DFT results

compound & system & method & remark & shortest N_ads–Ti_surf bond distance [angstrom] \\
\hline
TiCp(NMe2)3 adsorbed on bare C54-TiSi2(001) & molecularly adsorbed at 0.64 per nm² & rev-vdW-DF2 & partly dissociated, with a bond stretched by over 18%; the thin slab distorts; the surface is metastable, as it has a lower form; at best metastable, as a reacted form is lower in r2SCAN+rVV10; a bond of the surface opens & 2.24 \\